DFT results

LAK with a full core hole on r2SCAN geometries run on a-InGaZnO4, O atom (neighbours Ga at 1.89 Å (which has 4 O), Zn at 1.95 Å (4 O), In at 2.30 Å (6 O), In at 2.50 Å (5 O); 3.98 Å from the defect) at an O vacancy (charge +2; the missing O was bonded to 3 In and 1 Zn; nearest metals In at 2.1 Å, Zn at 2.2 Å, In at 2.4 Å, In at 2.9 Å and Ga at 3.0 Å), 1 eV broadening, energy scale calibrated to ZnO's measured peak (remark: not checked against measurements; a learned potential made the glass) finished: peak cross-section of the O K-edge absorption (1st of 3 peaks) = 0.94 Mb, peak cross-section of the O K-edge absorption (2nd of 3 peaks) = 0.73 Mb, peak cross-section of the O K-edge absorption (3rd of 3 peaks) = 0.64 Mb